Calculations on CuPt-ordered GaP0.5As0.5 (R3m) with LAK yield a mean atomic volume of 22.4 Å³/atom.

With r2SCAN, we obtain for RuTaCN (P63mc) a mean atomic volume of 12.6 Å³/atom.

Calculations on ordered W0.75Mo0.25C (Amm2) with PW91 yield a near-Fermi-level density of states (DOS, window half-width ≈ 0.2 eV) of 0.170 states/eV per atom.

Calculations on YCrAsS (P4/nmm) (on the lattice of LaCrAsS) with PBE yield a magnetic moment of 0.00 μ_B/atom.

Calculations on WTiS3Se (P3m1) (at 6 GPa) with rev-vdW-DF2 yield a mean atomic volume of 17.2 Å³/atom.

Calculations on 4H-SiC (+3% biaxial strain in the (0001) plane) with AM05 yield a theoretical bandgap of 1.90 eV. Measurements on unstrained SiC (4H, P63mc) find a band gap of 3.26 eV (300 K).

Calculations on GeSi2O6 (C2) (+1.5% uniaxial strain along [010], other dimensions held) with HSE06@PBE yield a theoretical bandgap of 6.47 eV.

With r2SCAN, we obtain for Y2ScInN4 (Cm) (-1% biaxial strain in the (001) plane) a static dielectric constant of 49.6.

Calculations on SrAl2HfO6 (Imm2) (+3% biaxial strain in the (100) plane, other dimensions held) with PBE yield a nearest-neighbor distance averaged over all atoms of 1.992 Å, a minimum distance from Al to its nearest neighbors of 1.876 Å and a maximum first-shell Al–neighbour separation r_max of 2.197 Å.

Calculations on SnRuAs2 (R3m) (at 1 GPa) with PBE yield a near-Fermi-level density of states (DOS, window half-width ≈ 0.2 eV) of 0.636 states/eV per atom and an average v_F of 4.552 10⁵ m/s.

Calculations on SnCdO2 (P21/m) with LDA yield a theoretical minimum direct energy gap of 0.973 eV.

With PBE, we obtain for RuSi2 (Fm-3m) (on the lattice of NiSi2) a nearest-neighbor distance averaged over all atoms of 2.360 Å and an avg. NN distance at the Ru site (8 neighbors) of 2.360 Å.

With PBE+U, we obtain for SrCa4Fe2O8 (I4/mmm) a theoretical E_g sampled on the k-grid (possibly larger than the full-zone gap, set to 0 when less than 0.1 eV) of 1.82 eV.

With PBE, we obtain for ScGaO3 (C2/m) (-3% uniaxial strain along [100]) (remark: doubtful) a hole effective mass (harmonic mean over directions) of 1.288 m0.

Calculations on SrGa2As2 (P21/c) with MACE-MPA-0 (machine-learned potential) yield a mean atomic volume of 25.0 Å³/atom.

Calculations on KLaHf2O6 (P4/mmm) (at 1.5 GPa) with r2SCAN+D3(BJ)-ATM yield a theoretical bandgap of 4.08 eV.